Relaxed structures from a DFT study of interstitial H at the P core of the 30° Shockley partial in InP (F-43m)

They can include metastable forms and reference structures, such as a clean host or a free molecule. Learned potentials proposed many of the starting structures, and made any amorphous part.

The defect in the dipole's cell (HIn288P288, charge +3), relaxed in r2SCAN:
577
Lattice="22.3452 -20.4671 0.9988 21.172 20.4671 -0.9253 0 0 16.707" pbc="T T T"
P 13.007 9.78 -0.406
In 15.434 10.627 -0.282
In 29.911 10.635 -0.336
P 15.463 13.193 -0.262
P 17.896 6.38 -0.231
P 25.146 6.37 -0.188
In 20.317 7.222 -0.19
In 27.544 7.227 -0.238
P 20.285 9.776 -0.209
P 27.515 9.778 -0.247
In 22.698 10.622 -0.198
P 22.697 13.179 -0.161
In 17.89 14.035 -0.179
In 25.101 14.028 -0.189
In 25.213 3.818 -0.119
P 17.958 16.596 -0.091
P 25.12 16.584 -0.104
In 20.382 17.465 -0.061
In 15.85 0.427 0.02
In 22.955 0.411 0.025
P 13.458 -0.489 0.073
In 13.554 -3.067 0.265
In 27.986 -3.003 0.256
P 30.528 -7.246 0.396
P 32.979 -3.769 0.402
In 11.18 -6.582 0.502
In 32.947 -6.356 0.496
P 11.23 -4.057 0.549
P 8.739 -7.289 0.632
In 6.332 -3.013 0.77
In 35.419 -2.938 0.838
P 6.33 -0.447 0.957
In 3.999 0.47 1.023
P 42.929 -0.441 1.088
In 40.536 0.425 1.141
P 35.59 -0.391 1.222
P 4.397 3 1.247
In 6.846 3.835 1.314
P 6.918 6.387 1.419
In 35.926 3.9 1.514
P 35.974 6.444 1.557
In 9.359 7.19 1.607
P 11.882 2.912 1.715
P 33.523 3.13 1.701
In 31.139 7.3 1.724
P 31.133 9.839 1.742
In 11.795 10.656 1.665
In 14.304 3.817 1.836
P 14.242 6.371 1.758
P 28.763 6.388 1.842
In 16.669 7.221 1.846
P 16.652 9.779 1.815
P 9.89 -0.68 1.869
P 19.186 2.97 1.949
In 28.814 3.834 1.922
P 21.526 6.37 1.906
In 23.935 7.217 1.901
P 23.901 9.771 1.888
In 19.074 10.624 1.877
In 26.306 10.617 1.85
P 19.089 13.183 1.912
P 26.294 13.17 1.886
In 21.503 14.036 1.935
P 31.263 -0.464 2.031
P 26.427 2.964 1.972
In 21.6 3.817 1.973
P 21.556 16.595 2.025
In 23.964 17.463 2.01
P 24.174 -0.451 2.119
In 12.207 0.409 2.12
In 19.353 0.423 2.118
In 26.562 0.412 2.107
In 21.933 -16.62 2.242
P 16.942 -0.436 2.161
P 19.523 -17.487 2.285
P 22.005 -14.065 2.33
In 24.421 -13.214 2.338
In 22.001 -6.399 2.335
P 21.934 -3.845 2.258
In 17.114 -2.99 2.286
In 24.344 -3.002 2.273
In 33.5 0.664 2.332
In 17.209 -13.187 2.394
P 24.445 -10.657 2.368
P 17.208 -10.638 2.423
In 19.617 -9.795 2.371
In 26.865 -9.817 2.415
P 26.856 -7.258 2.384
P 19.59 -7.241 2.351
In 14.758 -6.405 2.441
P 29.23 -3.855 2.367
P 14.713 -3.842 2.391
In 31.643 -2.973 2.416
In 29.276 -6.415 2.463
P 31.729 -10.701 2.557
In 12.38 -9.82 2.574
P 12.365 -7.272 2.623
P 34.165 -7.234 2.607
In 9.944 -3.175 2.564
In 7.521 -6.464 2.733
In 36.598 -6.412 2.817
P 7.533 -3.914 2.805
P 36.659 -3.847 2.901
In 7.731 0.438 2.913
In 39.106 -3.015 3.005
P 2.932 -0.446 3.126
P 39.356 -0.464 3.217
In 0.551 0.435 3.157
In 36.974 0.381 3.297
P 8.111 2.936 3.392
P 37.099 2.959 3.554
In 10.573 3.72 3.745
P 10.581 6.3 3.72
In 34.779 7.277 3.663
In 32.379 3.994 3.822
P 32.352 6.517 3.805
In 12.998 7.202 3.829
P 13.007 9.775 3.77
In 29.923 10.652 3.845
P 17.888 6.37 3.946
In 27.553 7.235 3.933
P 27.524 9.788 3.929
In 15.432 10.623 3.894
P 15.458 13.187 3.913
P 15.528 2.964 3.957
P 30.044 2.966 3.986
In 17.957 3.816 4.021
P 25.154 6.374 3.988
In 20.309 7.218 3.987
P 20.284 9.775 3.968
In 22.698 10.626 3.978
P 22.707 13.186 4.015
In 17.883 14.029 4.003
In 25.115 14.042 3.988
P 22.821 2.965 4.069
In 25.219 3.82 4.053
P 17.944 16.589 4.097
P 25.171 16.603 4.073
In 20.364 17.456 4.124
P 27.748 -0.46 4.22
P 20.588 -0.442 4.194
In 15.665 0.422 4.215
In 22.983 0.415 4.199
In 30.129 0.392 4.162
P 23.122 -17.478 4.328
In 25.542 -16.611 4.341
In 20.729 -2.993 4.339
P 13.224 -0.446 4.322
In 18.321 -16.623 4.382
P 25.626 -14.057 4.431
In 20.804 -13.209 4.424
P 23.213 -7.249 4.43
In 18.388 -6.398 4.441
P 25.568 -3.855 4.378
P 18.327 -3.844 4.367
In 27.981 -3.006 4.427
P 18.394 -14.065 4.466
In 28.05 -13.213 4.5
P 20.818 -10.652 4.456
P 28.091 -10.652 4.514
In 16.009 -9.796 4.521
In 23.232 -9.805 4.453
P 15.982 -7.246 4.51
In 25.63 -6.412 4.46
In 13.482 -2.996 4.465
P 13.609 -10.652 4.626
In 30.519 -9.812 4.624
P 30.535 -7.236 4.567
P 32.99 -3.741 4.552
In 11.12 -6.388 4.694
In 32.95 -6.331 4.662
P 11.078 -3.802 4.739
P 8.733 -7.265 4.812
In 6.411 -3.02 4.937
In 35.457 -2.987 4.998
P 6.67 -0.457 5.068
In 33.6 0.657 5.14
In 4.239 0.429 5.167
P 42.875 -0.452 5.293
In 40.5 0.429 5.343
P 35.843 -0.478 5.433
P 4.428 2.981 5.415
In 6.863 3.823 5.475
P 6.927 6.381 5.586
In 35.963 3.911 5.656
P 35.988 6.452 5.735
In 9.359 7.202 5.777
In 11.795 10.66 5.835
P 11.839 2.882 5.905
P 33.58 3.105 5.874
P 14.232 6.355 5.937
In 31.139 7.301 5.908
P 31.134 9.839 5.924
In 14.275 3.794 6.018
In 28.818 3.835 6.047
P 28.763 6.389 6.016
In 16.66 7.213 6.021
P 16.65 9.773 5.992
In 26.308 10.619 6.023
P 19.197 2.973 6.118
P 26.431 2.966 6.146
In 21.607 3.821 6.144
P 21.53 6.374 6.079
In 23.938 7.22 6.072
P 23.903 9.774 6.063
In 19.072 10.621 6.054
P 19.091 13.181 6.088
P 26.297 13.171 6.066
In 21.506 14.037 6.109
P 16.984 -0.443 6.249
P 31.498 -0.38 6.244
P 21.564 16.597 6.197
In 23.973 17.471 6.173
P 24.18 -0.448 6.307
In 19.377 0.425 6.255
In 26.568 0.415 6.295
In 21.926 -16.613 6.422
P 21.938 -3.843 6.439
In 17.114 -2.994 6.442
P 19.515 -17.483 6.458
P 22.003 -14.058 6.507
In 24.417 -13.2 6.517
P 24.449 -10.644 6.545
In 19.622 -9.793 6.55
P 19.593 -7.24 6.532
In 22.004 -6.397 6.514
P 14.722 -3.863 6.519
P 29.264 -3.827 6.533
In 24.348 -3 6.451
In 12.091 0.394 6.515
In 17.22 -13.182 6.565
P 17.212 -10.633 6.604
In 26.87 -9.803 6.594
P 26.869 -7.242 6.56
In 14.768 -6.417 6.598
In 29.292 -6.394 6.633
In 31.677 -2.921 6.571
P 31.729 -10.692 6.731
In 12.381 -9.828 6.708
P 12.372 -7.284 6.717
P 34.163 -7.229 6.775
In 7.525 -6.462 6.921
In 9.919 -3.111 6.944
In 36.601 -6.429 7.001
P 7.524 -3.915 7.021
P 36.662 -3.866 7.091
In 39.101 -3.013 7.193
P 2.975 -0.434 7.222
In 0.583 0.435 7.291
In 7.664 0.446 7.266
P 39.349 -0.46 7.442
In 36.995 0.461 7.497
P 8.083 2.964 7.582
P 9.925 -0.629 7.738
P 37.121 3.007 7.729
In 34.775 7.3 7.828
In 10.553 3.75 7.912
In 32.36 3.941 7.937
P 10.575 6.323 7.895
P 13.008 9.785 7.943
P 32.365 6.476 7.975
In 12.998 7.213 8
In 29.912 10.637 8.025
P 15.567 2.976 8.122
P 17.9 6.388 8.12
In 27.547 7.228 8.104
P 20.287 9.781 8.145
P 27.516 9.779 8.105
In 15.437 10.624 8.073
P 15.466 13.188 8.097
P 22.819 2.966 8.244
P 30.017 3.004 8.157
In 17.981 3.838 8.188
In 25.217 3.823 8.222
P 25.148 6.374 8.164
In 20.319 7.228 8.16
In 22.7 10.627 8.154
P 22.7 13.182 8.193
In 17.892 14.034 8.18
In 25.105 14.031 8.164
In 15.871 0.445 8.343
In 30.191 0.46 8.271
P 17.96 16.595 8.275
P 25.129 16.586 8.251
In 20.386 17.463 8.302
P 13.537 -0.493 8.419
P 20.572 -0.437 8.367
P 27.82 -0.445 8.384
In 22.971 0.415 8.375
P 23.13 -17.477 8.498
In 25.552 -16.613 8.503
P 18.315 -3.84 8.539
In 20.721 -2.988 8.513
In 18.355 -16.607 8.565
P 18.403 -14.053 8.644
P 25.629 -14.058 8.599
In 20.813 -13.2 8.604
P 20.826 -10.644 8.635
In 23.24 -9.797 8.632
P 23.224 -7.24 8.607
In 18.38 -6.395 8.617
In 25.641 -6.399 8.636
P 25.588 -3.84 8.554
In 13.553 -3.045 8.626
In 28.006 -2.998 8.593
In 28.056 -13.222 8.668
P 28.091 -10.658 8.69
In 15.998 -9.794 8.696
P 15.971 -7.242 8.688
P 30.528 -7.237 8.744
P 32.969 -3.759 8.725
P 13.584 -10.619 8.805
In 30.516 -9.814 8.801
In 11.178 -6.57 8.848
In 32.947 -6.352 8.836
P 11.233 -4.053 8.869
P 8.742 -7.288 8.989
In 6.344 -3.012 9.114
In 35.417 -3.023 9.162
P 6.388 -0.449 9.265
In 4.053 0.469 9.365
P 35.718 -0.459 9.538
P 42.938 -0.444 9.47
In 40.551 0.429 9.528
P 4.403 3.002 9.601
In 6.852 3.835 9.657
In 35.993 3.933 9.828
P 6.92 6.388 9.773
In 33.554 0.675 9.938
P 35.982 6.464 9.901
P 9.982 -0.625 9.984
P 11.911 2.943 10.033
In 9.357 7.204 9.958
In 11.796 10.659 10.012
P 33.571 3.156 10.052
P 14.255 6.389 10.106
In 31.149 7.288 10.074
P 31.138 9.83 10.1
In 14.328 3.838 10.176
In 28.798 3.853 10.234
P 28.763 6.402 10.193
In 16.68 7.233 10.198
In 23.94 7.229 10.25
P 16.659 9.789 10.172
P 23.909 9.782 10.24
In 19.081 10.63 10.232
In 26.313 10.631 10.2
P 26.311 13.186 10.238
P 19.199 2.977 10.295
P 26.424 2.968 10.32
In 21.608 3.829 10.32
P 21.532 6.38 10.256
P 19.096 13.188 10.269
In 21.511 14.04 10.291
P 31.39 -0.436 10.447
In 12.26 0.439 10.388
P 21.568 16.598 10.384
In 23.979 17.464 10.365
P 17.015 -0.443 10.457
P 24.197 -0.442 10.472
In 19.401 0.431 10.456
In 26.592 0.418 10.452
P 19.531 -17.481 10.643
In 21.943 -16.615 10.601
P 21.943 -3.837 10.609
In 17.128 -2.997 10.631
In 24.355 -2.995 10.624
P 22.008 -14.059 10.686
In 17.224 -13.178 10.741
In 24.425 -13.207 10.694
P 24.45 -10.649 10.723
In 19.623 -9.789 10.724
P 19.595 -7.236 10.704
P 26.866 -7.243 10.738
In 22.007 -6.392 10.688
P 14.733 -3.864 10.729
P 29.255 -3.833 10.717
P 17.212 -10.631 10.774
In 26.87 -9.806 10.769
In 14.767 -6.42 10.787
In 29.289 -6.403 10.814
In 9.964 -3.087 10.838
In 31.683 -2.997 10.776
P 31.728 -10.69 10.911
In 12.379 -9.815 10.925
P 12.365 -7.265 10.971
P 34.163 -7.229 10.954
In 7.537 -6.433 11.082
In 36.598 -6.419 11.175
P 7.568 -3.879 11.152
In 7.825 0.435 11.182
P 36.648 -3.847 11.262
In 39.095 -3.015 11.361
P 2.965 -0.444 11.469
In 0.579 0.436 11.519
P 39.293 -0.451 11.583
In 36.94 0.479 11.655
P 8.136 2.934 11.732
P 37.107 3.018 11.911
In 10.589 3.74 12.039
In 34.785 7.275 12.014
P 10.589 6.314 12.07
P 13.009 9.787 12.121
In 32.327 3.948 12.16
P 32.366 6.474 12.154
In 13.006 7.217 12.169
In 15.436 10.634 12.249
In 29.927 10.668 12.194
P 15.554 2.978 12.302
P 29.993 3.003 12.339
P 17.901 6.383 12.298
P 25.152 6.383 12.339
In 20.32 7.228 12.34
In 27.549 7.249 12.283
P 20.293 9.784 12.322
P 27.529 9.801 12.281
In 22.706 10.634 12.332
P 15.457 13.2 12.275
In 25.127 14.051 12.339
P 22.819 2.969 12.418
In 17.982 3.831 12.369
In 25.213 3.831 12.399
P 22.719 13.193 12.369
In 17.885 14.036 12.355
P 17.941 16.598 12.45
P 25.194 16.613 12.427
P 13.386 -0.481 12.513
In 15.805 0.438 12.5
In 22.984 0.42 12.545
In 30.143 0.468 12.511
In 20.366 17.458 12.476
P 27.788 -0.455 12.568
P 20.591 -0.438 12.553
P 23.13 -17.476 12.688
In 18.355 -16.605 12.741
In 25.551 -16.612 12.695
P 18.334 -3.845 12.719
P 25.58 -3.844 12.732
In 20.736 -2.99 12.691
P 18.396 -14.051 12.822
P 25.628 -14.058 12.786
In 20.809 -13.2 12.779
P 20.82 -10.643 12.812
In 23.236 -9.798 12.807
P 23.218 -7.24 12.784
In 18.39 -6.4 12.795
In 25.636 -6.404 12.815
In 13.521 -3.038 12.808
In 27.998 -3.008 12.782
In 28.05 -13.212 12.851
P 28.089 -10.652 12.869
In 16.01 -9.803 12.875
P 15.985 -7.252 12.864
P 30.527 -7.239 12.925
P 32.972 -3.77 12.926
P 13.605 -10.654 12.978
In 30.516 -9.815 12.981
In 11.122 -6.357 13.032
In 32.949 -6.364 13.022
P 11.083 -3.745 13.048
P 8.739 -7.244 13.164
In 6.434 -2.998 13.28
In 35.42 -3.011 13.352
P 6.734 -0.436 13.385
In 4.277 0.426 13.501
P 42.857 -0.447 13.637
P 35.694 -0.443 13.723
In 40.474 0.434 13.699
P 4.444 2.979 13.767
In 6.878 3.823 13.812
P 6.932 6.378 13.935
In 35.985 3.93 14.034
P 35.978 6.462 14.097
In 9.363 7.196 14.132
In 33.536 0.677 14.243
P 11.866 2.94 14.243
P 33.56 3.16 14.249
In 11.797 10.656 14.193
P 14.243 6.392 14.288
In 31.141 7.295 14.252
P 16.655 9.785 14.345
P 31.135 9.836 14.267
In 14.331 3.851 14.364
In 28.781 3.859 14.43
P 21.532 6.375 14.434
P 28.756 6.405 14.366
In 16.68 7.229 14.375
In 23.94 7.223 14.429
P 23.907 9.777 14.417
In 19.079 10.628 14.407
In 26.312 10.625 14.379
P 19.096 13.187 14.439
P 26.303 13.18 14.421
P 19.198 2.973 14.475
P 26.408 2.966 14.494
In 21.609 3.822 14.5
In 21.511 14.041 14.46
P 21.57 16.6 14.545
In 23.978 17.476 14.519
P 16.977 -0.438 14.618
P 31.364 -0.449 14.632
In 19.379 0.425 14.619
In 26.548 0.416 14.632
In 12.647 0.581 14.636
P 24.163 -0.45 14.652
P 19.513 -17.481 14.822
In 21.929 -16.613 14.779
P 21.935 -3.842 14.795
In 17.13 -2.991 14.795
In 24.346 -3.001 14.806
P 22.001 -14.058 14.863
In 17.219 -13.179 14.927
In 24.416 -13.201 14.87
P 24.446 -10.646 14.898
In 19.62 -9.792 14.906
In 26.868 -9.807 14.949
P 19.59 -7.238 14.889
P 26.863 -7.246 14.916
In 22.002 -6.397 14.869
P 14.737 -3.87 14.877
P 29.248 -3.838 14.902
P 17.208 -10.631 14.962
In 14.772 -6.43 14.954
In 29.285 -6.407 14.997
In 31.676 -3.007 14.976
P 31.731 -10.697 15.087
In 12.378 -9.82 15.059
P 12.364 -7.269 15.062
P 34.163 -7.234 15.138
In 7.528 -6.447 15.276
In 9.96 -3.172 15.293
In 36.592 -6.406 15.358
P 7.537 -3.89 15.377
P 36.636 -3.835 15.456
In 39.085 -3.01 15.543
P 2.986 -0.429 15.553
In 0.588 0.434 15.625
In 7.538 0.488 15.651
P 39.269 -0.449 15.773
In 36.899 0.461 15.9
P 8.086 2.97 15.936
H 10.703 0.162 16.005
P 37.097 3.008 16.106
P 10.577 6.3 16.247
In 34.767 7.299 16.203
In 10.566 3.721 16.302
P 32.352 6.488 16.327
P 9.672 -0.743 16.384
In 32.322 3.956 16.368
In 12.995 7.209 16.364
P 15.553 2.965 16.483
P 29.984 3.001 16.508
In 17.977 3.829 16.546
P 22.814 2.962 16.601
P 27.744 -0.457 16.725
P 20.55 -0.438 16.739
In 30.1 0.461 16.678
P 23.134 -17.48 16.85
In 18.337 -16.611 16.926
In 25.556 -16.615 16.852
P 25.573 -3.851 16.908
P 18.308 -3.836 16.902
In 20.716 -2.989 16.871
P 18.394 -14.057 17.002
P 25.629 -14.061 16.95
In 20.805 -13.205 16.959
In 28.056 -13.227 17.019
P 28.091 -10.664 17.042
P 20.821 -10.649 16.989
In 23.234 -9.803 16.986
P 23.216 -7.247 16.961
In 18.375 -6.393 16.975
In 25.632 -6.408 16.992
In 15.994 -9.793 17.057
P 15.965 -7.238 17.051
P 13.58 -10.618 17.156
In 30.517 -9.821 17.157
